HSE06 run on Bi2 O5 Si1 (Cmc2_1) finished: calculated band gap = 4.02 eV
G0W0@r2SCAN run on C2 Ca1 Hg1 O6 (R-3) finished: calculated excess of the least direct gap over the band gap by G0W0, before the exciton = 0.85 eV
r2SCAN run on As1 Cu3 Te4 (Pmn2_1), neutral vacancy on the Cu sublattice (VCu) finished: change of the net moment by a vacancy = 0.00 μB
DD-r2SCANH with spin-orbit coupling run on Ga1 O6 Ta1 Ti1 (P4_2nm) finished: calculated band gap = 3.99 eV
HSE06 run on Tl2SiS3 (P-1) finished: calculated least direct gap = 2.77 eV, calculated band gap with spin-orbit coupling = 2.52 eV; vs experimental value: band gap = 2.6 eV
r2SCAN run on (100)-oriented rock-salt BaO surface (Fm-3m) (remark: on (100), next to Ba and O) finished: barrier to splitting gaseous H2 in r2SCAN = 0.051 eV, barrier to splitting adsorbed H2 in r2SCAN = 0.14 eV, transition-state energy for splitting H2 in r2SCAN = 0.05 eV, energy of H2's fragments side by side in r2SCAN = -0.03 eV
r2SCAN+D4 run on (0001)-oriented As3 Y4 surface (R-3m) finished: work function = 3.30 eV
r2SCAN run on TiV4W (F-43m) finished: volume = 14.3 Å³/atom
r2SCAN run on VMnGa5 (Cmmm) finished: largest atomic moment = 3.01 μB, magnetisation = 0.33 T, size of the spin polarisation at Fermi level = 16 %, lead of parallel spins over the best other order = 10 meV per magnetic atom
r2SCAN+rVV10 run on Cs2GeTe3 (Cmc21) finished: density = 3.90 g/cm³, energy above competing phases = 134 meV/atom, cohesive energy = 2.87 eV/atom
r2SCAN+rVV10 run on CaMgSi (Pnma) finished: energy of formation = -0.51 eV/atom
r2SCAN run on TiMnBe4 (F-43m), (100) surface finished: surface energy = 2.83 J/m2
r2SCAN run on (30-31)-oriented Ti2 Zr1 surface (P6/mmm) finished: work function = 3.20 eV
r2SCAN+rVV10 run on Ca1 La1 Mg1 O6 Ta1 (P2_1) finished: volume = 12.2 Å³/atom
r2SCAN+rVV10 fit to orders, Monte Carlo run on 1T-CrTe2, transition: Curie finished: Curie temperature by the fit to orders = 427 K; vs experimental value: Curie temperature = 187 K (1T, CVD-grown flake about 130 nm thick, magneto-transport and RMCD)
r2SCAN run on (110)-oriented Heusler Cu2HfAl surface (Fm-3m) finished: work function = 4.51 eV